Calculated properties

MACE-MPA-0 (machine-learned potential) run on alpha-PbO2-type SnO2 in Pbcn, (001) surface, 10.5 Å film finished: specific surface energy = 1.4 J/m2
PBEsol+D3 run on ordered Cs0.25K0.75NaSe in P-43m (remark: doubtful: the cell and its end members may not have kept one structure) finished: ΔH_mix relative to KNaSe (F-43m) and CsNaSe (F-43m) = 6.784 meV atom⁻¹